Computed values

a 2-atom Ni cluster on Ti(0001), lowest flat-lying form / PBEsol (remark: the program warned about an electronic state; the slab's magnetism may be an artefact) / minimum Ni–Ni distance within the cluster 2.49 Å / shortest distance to a surface Ti atom 2.29 Å / μ_spin(cluster), Hirshfeld 0.0 Bohr magnetons / metal–support adhesion energy of the whole cluster, with the free cluster held in its adsorbed shape (positive if bound) 8.83 eV
wurtzite AlN (P63mc), interstitial C / HSE06 (remark: a lower state may be missing; this method missed its lab check) / highest stable defect charge state 4 e / minimum stable charge q_min -2 e
bare TiN(100), WCl5 adsorbed on a full inhibitor layer of butanethiol (bound by BuSH → C4H9S* + ½ H2; 5.6 per nm²), less one molecule per cell,, 1.78 nm² cell / transition-state theory on optB88-vdW//r2SCAN+rVV10 (remark: not checked against measurements; its electronic state is in doubt; the reference layer relaxed to a lower form; with estimated vibrations) / molecular desorption activation energy from the local Arrhenius slope at 400 °C 0.79 eV / log10 of the molecular desorption rate constant in s⁻¹ at 250 °C 9.3 / log10 of the molecular desorption rate constant in s⁻¹ at 400 °C 11.1 / log10 of the molecular desorption rate constant in s⁻¹ at 550 °C 12.1
amorphous InGaZnO₄ cooled from the melt at 3 K/ps, O atom (neighbours Ga at 1.81 Å (which has 4 O), In at 2.05 Å (5 O), In at 2.13 Å (6 O)), defect-free, quenched sample 7 / HSE06 ΔSCF on r2SCAN geometries (remark: not checked against measurements; a learned potential made the glass) / O 1s binding energy relative to the average for oxygen in the defect-free film 0.02 eV